Computed values

| compound | system | theory | C–H interatomic distance for the bond that reacts in the first reactant [Å] | Mayer bond order of the first reactant's reacting carbon–hydrogen bond | Hirshfeld atomic charge on rhodium in reactant 1 [e] | Hirshfeld charge of the reaction-site C atom in the first reactant [e] |
|---|---|---|---|---|---|---|
| the gas-phase abstraction Rh(MeCp)(chd) + Cl → Rh(cyclo[CH2CHCHCHCHCH])(MeCp) + HCl | chd: 1,3-cyclohexadiene | ωB97X-D3(BJ) | 1.11 | 0.94 | 0.33 | -0.08 |